With WC, we obtain for C15 NbCr₂ (+2.4% [110] uniaxial strain, lateral dimensions fixed) a calculated energy band gap of 0.00 eV.
With PBEsol+DMFT, we obtain for FeCo₄Mn [P6/mmm] (+1.2% [0001] uniaxial strain) a calculated energy band gap of 0.00 eV.
With HSEsol+SOC, we obtain for SrLiO₂ [P4/mmm] a calculated energy band gap of 0.00 eV.
With r2SCAN+D3(BJ)-ATM, we obtain for MgLi₂TiSe₄ [I-4] a calculated energy band gap of 2.20 eV.
With DFT-HSE06, we obtain for Cu₂Al₂SeSTe₂ [C2] (+3% [010] uniaxial strain) a calculated energy band gap of 1.78 eV.
Calculations on Ca₅VO₆ [C2/m] (+1% [010] uniaxial strain) with r2SCANh (remark: not the ground state) yield a calculated energy band gap of 2.43 eV.
With DFT-HSE06, we obtain for Nb₅Cr [Cmmm] (-2.4% biaxial strain parallel to (010)) a calculated energy band gap of 0.00 eV.
Calculations on YCo₂Si₂ [I4/mmm] (keeping the YAu₂Si₂ lattice) with DFT-r2SCAN yield a calculated energy band gap of 0.00 eV.